Simulation summary

Formula; Method; Result
the gas-phase insertion NbCl5 + SiCl2 → Nb(SiCl3)Cl4; ωB97X-D3(BJ); "Hirshfeld (stockholder) charge of niobium in the product 0.61 e; Hirshfeld (stockholder) charge of silicon in the product 0.18 e"
gas-phase insertion pathway from NbI5 + SiF2 to Nb(SiF2I)I4; ωB97X-D3(BJ); "Hirshfeld (stockholder) charge of niobium in the product 0.38 e; Hirshfeld (stockholder) charge of silicon in the product 0.27 e"
gas-phase addition Nb((CH3)3CN)(N(CH3)2)3 + H2 → NbH((CH3)3CNH)(N(CH3)2)3; ωB97X-D3(BJ); Hirshfeld (stockholder) charge of niobium in the product 0.76 e
gas-phase insertion pathway from Nb(CH3)3Cl2 + SiH2 to Nb(SiH2CH3)(CH3)2Cl2; ωB97X-D3(BJ); "Hirshfeld (stockholder) charge of niobium in the product 0.65 e; Hirshfeld (stockholder) charge of silicon in the product 0.17 e"